When Pb3C2Sn (space group C222_1) is calculated with GGA-PBEsol, the density of states N(E) averaged over approximately EF ± 0.4 eV is 0.274 states/eV per atom.